Relaxed structures from a DFT study of these cases:
- Pt in place of one Ru atom in the top plane of the Ru(10-11) surface
- Pt in place of one Ru atom 0.3 Å below the Ru(10-11) surface
- Pt in place of one Ru atom 2.3 Å below the Ru(10-11) surface
- Pt in place of one Ru atom 4.4 Å below the Ru(10-11) surface

They can include metastable forms, forms that only their symmetry keeps from distorting, and reference structures, such as a clean host or a free molecule. Many lattices were held, and may come from another functional. Learned potentials proposed many of the starting structures, and made any amorphous part.

A slab (1 Pt and 59 Ru atoms), relaxed in rev-vdW-DF2 with the first 20 atoms held:
60
Lattice="8.3445 0 0 -2.6488 7.9129 0 0 0 24.1" pbc="T T F"
Ru 7.756 1.501 5.5
Ru 5.557 3.083 5.5
Ru 3.358 4.666 5.5
Ru 1.16 6.248 5.5
Ru -1.039 7.831 5.5
Ru 4.023 0.952 5.843
Ru 1.825 2.535 5.843
Ru -0.374 4.117 5.843
Ru 5.772 5.7 5.843
Ru 3.573 7.283 5.843
Ru 5.997 1.376 7.556
Ru 3.798 2.958 7.556
Ru 1.6 4.541 7.556
Ru -0.599 6.123 7.556
Ru 5.547 7.706 7.556
Ru 2.264 0.827 7.899
Ru 0.066 2.41 7.899
Ru 6.212 3.992 7.899
Ru 4.013 5.575 7.899
Ru 1.814 7.158 7.899
Ru 4.239 1.25 9.62
Ru 2.039 2.832 9.615
Ru -0.16 4.417 9.62
Ru 5.986 5.997 9.62
Ru 3.787 7.58 9.62
Ru 0.508 0.706 9.962
Ru 6.653 2.285 9.96
Ru 4.452 3.866 9.959
Ru 2.253 5.448 9.959
Ru 0.055 7.034 9.96
Ru 2.476 1.119 11.662
Ru 0.275 2.703 11.663
Ru 6.425 4.29 11.665
Ru 4.226 5.871 11.664
Ru 2.029 7.454 11.665
Ru 7.098 0.581 12.015
Ru 4.882 2.159 12.02
Ru 2.693 3.74 12.014
Ru 0.498 5.315 12.02
Ru -1.702 6.915 12.015
Ru 0.704 0.978 13.745
Ru 6.862 2.569 13.759
Ru 4.662 4.16 13.759
Ru 2.466 5.742 13.759
Ru 0.259 7.322 13.759
Ru 5.318 0.433 14.083
Ru 3.138 2.024 14.056
Ru 0.923 3.618 14.057
Ru -1.277 5.18 14.083
Ru 4.87 6.765 14.08
Ru 7.308 0.879 15.748
Ru 5.109 2.466 15.735
Ru 0.717 5.627 15.735
Ru -1.486 7.208 15.749
Ru 2.94 4.085 15.752
Ru 3.58 0.3 16.038
Ru -0.852 3.49 16.038
Ru 5.33 5.059 16.03
Ru 3.106 6.66 16.03
Pt 1.388 1.928 16.136

A slab (1 Pt and 59 Ru atoms), relaxed in rev-vdW-DF2 with the first 20 atoms held:
60
Lattice="8.3445 0 0 -2.6488 7.9129 0 0 0 24.1" pbc="T T F"
Ru 7.756 1.501 5.5
Ru 5.557 3.083 5.5
Ru 3.358 4.666 5.5
Ru 1.16 6.248 5.5
Ru -1.039 7.831 5.5
Ru 4.023 0.952 5.843
Ru 1.825 2.535 5.843
Ru -0.374 4.117 5.843
Ru 5.772 5.7 5.843
Ru 3.573 7.283 5.843
Ru 5.997 1.376 7.556
Ru 3.798 2.958 7.556
Ru 1.6 4.541 7.556
Ru -0.599 6.123 7.556
Ru 5.547 7.706 7.556
Ru 2.264 0.827 7.899
Ru 0.066 2.41 7.899
Ru 6.212 3.992 7.899
Ru 4.013 5.575 7.899
Ru 1.814 7.158 7.899
Ru 4.237 1.25 9.617
Ru 2.039 2.833 9.625
Ru -0.159 4.415 9.617
Ru 5.986 5.995 9.616
Ru 3.785 7.58 9.616
Ru 0.506 0.703 9.96
Ru 6.65 2.287 9.961
Ru 4.451 3.865 9.959
Ru 2.253 5.447 9.959
Ru 0.058 7.032 9.961
Ru 2.479 1.125 11.661
Ru 0.28 2.708 11.661
Ru 6.414 4.286 11.678
Ru 4.227 5.873 11.663
Ru 2.028 7.443 11.678
Ru 7.092 0.577 12.011
Ru 4.892 2.156 12.012
Ru 2.698 3.749 12.02
Ru 0.492 5.323 12.012
Ru -1.704 6.908 12.011
Ru 4.673 4.159 13.744
Ru 2.461 5.751 13.744
Ru 0.713 0.99 13.753
Ru 6.863 2.576 13.758
Ru 0.265 7.326 13.758
Ru 5.325 0.444 14.085
Ru 3.113 2.002 14.072
Ru 0.91 3.587 14.073
Ru -1.269 5.19 14.085
Ru 4.872 6.769 14.07
Ru 7.31 0.895 15.741
Ru 5.138 2.473 15.745
Ru 0.715 5.657 15.745
Ru -1.472 7.216 15.741
Pt 2.912 4.046 15.839
Ru 3.569 0.321 16.034
Ru 1.348 1.872 16.032
Ru -0.828 3.487 16.034
Ru 5.342 5.083 16.04
Ru 3.125 6.679 16.04

A slab (1 Pt and 59 Ru atoms), relaxed in rev-vdW-DF2 with the first 20 atoms held:
60
Lattice="8.3445 0 0 -2.6488 7.9129 0 0 0 24.1" pbc="T T F"
Ru 7.756 1.501 5.5
Ru 5.557 3.083 5.5
Ru 3.358 4.666 5.5
Ru 1.16 6.248 5.5
Ru -1.039 7.831 5.5
Ru 4.023 0.952 5.843
Ru 1.825 2.535 5.843
Ru -0.374 4.117 5.843
Ru 5.772 5.7 5.843
Ru 3.573 7.283 5.843
Ru 5.997 1.376 7.556
Ru 3.798 2.958 7.556
Ru 1.6 4.541 7.556
Ru -0.599 6.123 7.556
Ru 5.547 7.706 7.556
Ru 2.264 0.827 7.899
Ru 0.066 2.41 7.899
Ru 6.212 3.992 7.899
Ru 4.013 5.575 7.899
Ru 1.814 7.158 7.899
Ru 4.233 1.25 9.623
Ru 2.04 2.834 9.619
Ru -0.159 4.411 9.623
Ru 5.987 5.997 9.617
Ru 3.786 7.581 9.617
Ru 0.506 0.702 9.959
Ru 6.648 2.285 9.96
Ru 4.453 3.868 9.962
Ru 2.255 5.45 9.962
Ru 0.057 7.029 9.96
Ru 2.491 1.12 11.658
Ru 0.272 2.717 11.658
Ru 6.428 4.287 11.668
Ru 4.223 5.867 11.671
Ru 2.025 7.456 11.668
Ru 7.075 0.569 11.998
Ru 4.892 2.162 12.014
Ru 2.694 3.742 12.024
Ru 0.497 5.325 12.014
Ru -1.706 6.889 11.997
Pt 0.712 0.989 13.738
Ru 6.84 2.587 13.76
Ru 4.674 4.153 13.765
Ru 2.455 5.75 13.765
Ru 0.282 7.307 13.76
Ru 5.327 0.439 14.088
Ru 3.149 2.036 14.103
Ru 0.932 3.632 14.103
Ru -1.274 5.19 14.088
Ru 4.854 6.743 14.088
Ru 7.31 0.894 15.769
Ru 5.116 2.469 15.76
Ru 2.923 4.06 15.764
Ru 0.718 5.635 15.76
Ru -1.472 7.215 15.769
Ru 3.571 0.31 16.042
Ru -0.839 3.484 16.042
Ru 5.325 5.067 16.049
Ru 3.116 6.657 16.049
Ru 1.383 1.921 16.066

A slab (1 Pt and 59 Ru atoms), relaxed in rev-vdW-DF2 with the first 20 atoms held:
60
Lattice="8.3445 0 0 -2.6488 7.9129 0 0 0 24.1" pbc="T T F"
Ru 7.756 1.501 5.5
Ru 5.557 3.083 5.5
Ru 3.358 4.666 5.5
Ru 1.16 6.248 5.5
Ru -1.039 7.831 5.5
Ru 4.023 0.952 5.843
Ru 1.825 2.535 5.843
Ru -0.374 4.117 5.843
Ru 5.772 5.7 5.843
Ru 3.573 7.283 5.843
Ru 5.997 1.376 7.556
Ru 3.798 2.958 7.556
Ru 1.6 4.541 7.556
Ru -0.599 6.123 7.556
Ru 5.547 7.706 7.556
Ru 2.264 0.827 7.899
Ru 0.066 2.41 7.899
Ru 6.212 3.992 7.899
Ru 4.013 5.575 7.899
Ru 1.814 7.158 7.899
Ru 4.235 1.251 9.619
Ru 2.051 2.832 9.607
Ru -0.164 4.427 9.607
Ru 5.988 5.995 9.619
Ru 3.786 7.578 9.62
Ru 0.503 0.68 9.949
Ru 6.631 2.275 9.948
Ru 4.454 3.87 9.962
Ru 2.256 5.452 9.967
Ru 0.058 7.034 9.962
Ru 2.497 1.115 11.671
Pt 0.28 2.707 11.679
Ru 6.411 4.303 11.671
Ru 4.238 5.864 11.673
Ru 2.018 7.463 11.673
Ru 7.073 0.552 12.017
Ru 4.896 2.162 12.02
Ru 2.72 3.756 12.027
Ru 0.502 5.354 12.028
Ru -1.701 6.91 12.02
Ru 0.718 0.983 13.785
Ru 6.853 2.575 13.785
Ru 4.671 4.158 13.771
Ru 2.469 5.746 13.767
Ru 0.264 7.33 13.771
Ru 5.322 0.439 14.089
Ru 3.126 2.024 14.093
Ru 0.943 3.626 14.128
Ru -1.269 5.187 14.092
Ru 4.874 6.767 14.088
Ru 5.129 2.477 15.75
Ru -1.475 7.23 15.75
Ru 7.321 0.893 15.75
Ru 2.925 4.061 15.764
Ru 0.726 5.643 15.764
Ru 3.57 0.324 16.046
Ru 5.322 5.069 16.044
Ru 3.12 6.651 16.046
Ru 1.374 1.904 16.051
Ru -0.827 3.488 16.052
